Simulation summary

Mg3SeS2 (Cc)
functional: HSE06
theoretical minimum direct band gap: 4.07 eV
density: 2.51 g/cm³
energy relative to competing phases: 21 meV atom⁻¹